DFT results

r2SCAN+rVV10 with HSE06 band edges run on CuAlSnSe4 [I-4, no. 82], vacant Cu site (Va_Cu), optimal growth conditions for forming the defect finished: defect formation energy at mid-gap = 0.24 eV
r2SCAN+rVV10 with HSE06 band edges run on Sr3Al2As4 [C2/c, no. 15], Mg on the Al site (Mg_Al), optimal growth conditions for forming the defect (remark: further charges may be stable) finished: defect formation energy at mid-gap = -0.02 eV